Computed values

At the GGA-PBEsol level, Hf3TiC4 [Cmce] shows an E<sub>form</sub> of -0.41 eV atom⁻¹.
According to r2SCAN meta-GGA, a neutral interstitial H atom in SrSnO<sub>3</sub> (strontium tin oxide) [P2<sub>1</sub>/m] (30-atom supercell, referenced to the pure elements) has a defect formation energy of 0.66 eV.
According to SevenNet-l3i5 (machine-learned potential), the (100) surface of Fe2Co3Ni4 [C2/m] (10.0 Å film) has an E<sub>surf</sub> of 2.53 J/m^2.
According to r2SCAN meta-GGA, the (100) surface plane of Rh-Al compound Rh<sub>5</sub>Al [Cmmm] (11.3 Å thick film) has an electron work function of 4.91 eV.
According to DD-PBE0, the neutral Se vacancy (site 1 of 3) in NaPSe<sub>3</sub> [P-1] (30-atom supercell) has a theoretical maximum gap around the Fermi energy of 1.764 eV and a theoretical occupied-unoccupied gap of 1.764 eV.
At the optB88-vdW level, the neutral N vacancy (site 2 of 2) in zirconium molybdenum nitride Zr<sub>3</sub>Mo<sub>3</sub>N<sub>4</sub> [R32] (40-atom supercell) shows an electronic DOS in a window of about ±0.4 eV centered on the Fermi energy of 0.520 states/eV per atom.
At the HSE06+D3(BJ) level, Ga substituting for Se (site 2 of 2) in SeO2 [Pmc21] (1 in 8) shows a theoretical occupied-unoccupied gap of 3.181 eV, a total magnetization of the cell of 1 μ_B and a largest local magnetic moment (spin contribution) of 0.836 μ_B.
According to HSE06 hybrid DFT, the (010) surface plane of CoAsS (cobalt arsenide sulfide) [Pca2<sub>1</sub>] (16.5 Å thick film) has a CBM depth below vacuum of 4.48 eV.
At the rMGGAC level, the rubidium cesium gold phosphide RbCsAu<sub>4</sub>P<sub>2</sub> [F222] shows a median optical transition energy E<sub>med</sub> of 3.478 eV.
According to r²SCAN+SOC, Rh<sub>3</sub>BSn (100) [I4/mcm] (11.4 Å thick film) (remark: doubtful: it includes the strain energy of another functional's geometry) has an E<sub>surf</sub> of 1.68 J/m^2.
According to GGA-PBEsol, the (10-10) surface plane of Mg-La-Pd compound MgLaPd<sub>2</sub> [R-3m] (7.8 Å thick film) has an E<sub>surf</sub> of 1.17 J/m^2.
According to GGA-PBEsol, Ga at the Si position in Ni<sub>6</sub>SiS<sub>2</sub> [I4mm] (1/4 substitution) has a substitution energy E<sub>sub</sub> of 0.54 eV.
At the HSE06 hybrid DFT level, the (100) surface plane of W-Mo compound W<sub>3</sub>Mo [I4/mmm] (11.1 Å thick film) shows an electronic DOS in a window of about ±0.2 eV centered on the Fermi energy of 0.542 states/eV per atom.
According to GGA-PBEsol, ZnMgGeO<sub>4</sub> [Imma] has a theoretical density of 5.250 g cm⁻³, an average nearest-neighbor distance of 1.872 Å, a cell length a of 5.843 Å, a length of lattice vector b of 5.905 Å, a cell length c of 8.299 Å and a mean Mg–neighbor distance (6 nearest neighbors) of 2.070 Å.
According to rVV10, a neutral Cl antisite on the N site in MnN<sub>2</sub>Cl<sub>2</sub> [C2/m] (35-atom supercell) (remark: not the ground state; doubtful: the cell isn't fully relaxed) has a theoretical maximum gap around the Fermi energy of 1.593 eV and a theoretical occupied-unoccupied gap of 1.593 eV.
According to r²SCAN+D3(BJ)-ATM, the Cu-In compound Cu<sub>3</sub>In<sub>7</sub> [Im-3m] has an electronic DOS in a window of about ±0.4 eV centered on the Fermi energy of 0.367 states/eV per atom.